DFT results

v2-sregTM run on In4NP2As [R3m], at 2 GPa finished: computed energy gap = 0.00 eV